Simulation summary

According to PBEsol, Si: the Si(001) surface with 3 Ge added, structure c9204f has an energy from the start of 0.12 eV.